First-principles data

Within harmonic transition-state theory on rev-vdW-DF2, Mo(acac)3* ⟶ Mo(acac)2* + acac* over Mo(110) at an acac precoverage of 1.1 nm⁻² (1.75 nm² cell, acac: acetylacetonate) (remark: this method missed its lab check on clean surfaces' barriers; the barrier may be far too high, as the path may not begin at the reactant's lowest pose; the layer rearranges into a higher form than its reference, and a lower one may exist; close to its periodic image, so may depend on the cell's size; the search may have missed a lower arrangement of the layer; no saddle, and the path may rise further; may be too fast, as any rise to the separated fragments isn't counted) is found to have a log10 of the reactive sticking probability at 300 °C, assuming no blocking by the layer of 0.0.
Within harmonic transition-state theory on optB88-vdW//rev-vdW-DF2, the HCOOH* → CHOH* + O* step on the (0001) facet of Ru precovered with 1.3 COD per nm² (1.59 nm² cell, cod: 1,5-cyclooctadiene) (remark: the same calculation in rev-vdW-DF2 missed its lab check on clean surfaces' barriers; any barrier to entering the layer is left out) is found to have a log10 of the reactive sticking probability at 300 °C, assuming no blocking by the layer of -4.0.